Computed values

Mn8SeTe7 in P3m1 | PBEsol+DMFT (remark: not the ground state) | largest lasting magnetic moment of any d shell in the paramagnetic regime 4.849 μ_B | largest instantaneous d-shell moment m_inst 4.864 μ_B
tetragonal CuSrO₂, uniaxially strained by +2.4% along [110] | PBEsol+DMFT | largest lasting magnetic moment of any d shell in the paramagnetic regime 0.134 μ_B | largest instantaneous d-shell moment m_inst 0.734 μ_B | mass enhancement factor 1.469
ordered Zr₀.₂₅Ti₀.₇₅N in I4/mmm | PBEsol+DMFT | largest lasting magnetic moment of any d shell in the paramagnetic regime 0.108 μ_B | largest instantaneous d-shell moment m_inst 1.442 μ_B | mass enhancement factor 1.193
ordered Hf₀.₅Zr₀.₅Mo₂ in F-43m | PBEsol+DMFT | largest lasting magnetic moment of any d shell in the paramagnetic regime 0.045 μ_B | largest instantaneous d-shell moment m_inst 1.770 μ_B | mass enhancement factor 1.069
MnRu2Al in R-3m | PBEsol+DMFT | largest lasting magnetic moment of any d shell in the paramagnetic regime 2.712 μ_B | largest instantaneous d-shell moment m_inst 3.070 μ_B
TaNb3 in P2/m | PBEsol+DMFT | largest lasting magnetic moment of any d shell in the paramagnetic regime 0.125 μ_B | largest instantaneous d-shell moment m_inst 1.740 μ_B | mass enhancement factor 1.091
stannite-type copper cobalt tin sulfide | PBEsol+DMFT (remark: not the ground state) | largest lasting magnetic moment of any d shell in the paramagnetic regime 2.790 μ_B | largest instantaneous d-shell moment m_inst 2.845 μ_B
MoRe₂S₅Se in Cm | PBEsol+DMFT | largest lasting magnetic moment of any d shell in the paramagnetic regime 0.022 μ_B | largest instantaneous d-shell moment m_inst 1.723 μ_B